Computed values

* rutile (titanium dioxide), Sc substitutional on Ti: r²SCAN with HSE06 band edges (remark: further charges may be stable) (+/-) charge transition level above the VBM 0.04 eV